Computed values

Compound	Space group	Case	Method	Remark	Result
NbWV2S8 (niobium tungsten vanadium sulfide)	P3m1, No. 156	substitutional Y on the Nb site (Y(Nb)), 1 in 4	rVV10	-	density of states within about 0.4 eV of the Fermi level 0.371 states/eV per atom; spin polarisation near the Fermi level -26.81 %; net spin moment of the cell 7.068 μB; largest spin moment on one atom 0.844 μB
Ba6RhSb2	P31m	neutral Rh-on-Sb antisite, 27-atom cell	r2SCAN	-	density of states within about 0.4 eV of the Fermi level 0.753 states/eV per atom
NbWS4 (niobium tungsten sulfide)	Cm, No. 8	ultrathin sheet, 2 layers	r2SCAN+D3(BJ)	-	density of states within about 0.2 eV of the Fermi level 0.406 states/eV per atom
SrCa5O6 (strontium calcium oxide)	C2/m, No. 12	(0 1 0) surface, 5.1 Å film	r2SCAN	-	electron affinity 1.66 eV
(1 0 1)-oriented Br4Cl2Rb2Te surface	I4/m, No. 87	18.3 Å film	PBEsol	-	ionization energy 6.03 eV
MgPbF6 (magnesium lead fluoride)	R-3, No. 148	(11-20) surface, 10.6 Å film	HSE12	-	calculated smallest direct gap 5.265 eV
CrRu2	C2/m	(001) surface, 6.0 Å film	PBEsol+DMFT	-	calculated band gap 0.00 eV
Ga2TeSe	P-6m2	neutral Te vacancy, 32-atom cell, from the pure elements	PBEsol+D3(BJ)	-	formation energy 2.22 eV
LaRu2P2 (lanthanum ruthenium phosphide)	I4/mmm, No. 139	(1 0 1) surface, 11.3 Å film	PBEsol	-	mean distance to the nearest neighbour 2.460 Å; distance between the film's outermost nuclei 10.19 Å; shortest distance between two atoms 2.234 Å
La2Pd4Al3Si (lanthanum palladium aluminum silicide)	P-4m2, No. 115	neutral Pd vacancy (V(Pd)) (site 1 of 3), 30-atom cell	HISS	-	density of states within about 0.4 eV of the Fermi level 0.441 states/eV per atom
RbCl2	I4/mmm	(100) surface, 9.0 Å film	HSE06	-	electron affinity 3.15 eV
sodium aurate (NaAuO2)	Cmcm, No. 63	substitutional Ni on the Au site (Ni(Au)), 1 in 8	HSE06	doubtful: it includes the strain energy of another functional's geometry	substitution energy -2.16 eV
NaBiHf2O6 (sodium bismuth hafnium oxide)	C2/m, No. 12	neutral antisite Na on the Hf sublattice (Na(Hf)), 30-atom cell	optPBE-vdW	doubtful	net spin moment of the cell 0.333 μB; largest spin moment on one atom 0.057 μB
In9SnBi2	P4/mmm	neutral Sn-on-In antisite (site 3 of 4), 24-atom cell, from the pure elements	PBEsol	-	formation energy -0.01 eV
UV2O6 (uranium vanadium oxide)	C2/m, No. 12	-	PBEsol	-	lattice constant a 9.868 Å; lattice constant b 3.677 Å; lattice constant c 6.721 Å; density 6.921 g/cm³; mean distance to the nearest neighbour 1.929 Å; β of the conventional cell 120.9 °
silver antimony ditelluride (AgSbTe2)	P-3m1, No. 164	neutral antisite Te on the Ag sublattice (Te(Ag)) (site 1 of 2), 36-atom cell	r2SCAN	-	density of states within about 0.4 eV of the Fermi level 0.462 states/eV per atom